Crystal; Symmetry; Case; Functional; Result
O11Pb9Ti; P4; -2.25% biaxial strain in the (001) plane, other dimensions held; PBE+D3(BJ); effective mass of electrons 0.47 m_0
Ba2SbI; P4/mmm; +2.4% biaxial strain in the (001) plane, other dimensions held; revPBE+D3(BJ); "ΔE vs. the undeformed cell 9.206 meV per atom; average of the two in-plane principal stresses (tension taken as positive) 1.367 GPa"
ordered Sc0.5Ga0.5N; P-4m2; +1.5% uniaxial strain along [100]; DFT-PBEsol; volume 13 Å^3/atom
CoFe2Mn; Pmmm; -1.5% uniaxial strain along [100]; DFT-PBE; magnetic moment per atom 2.0 μ_B/atom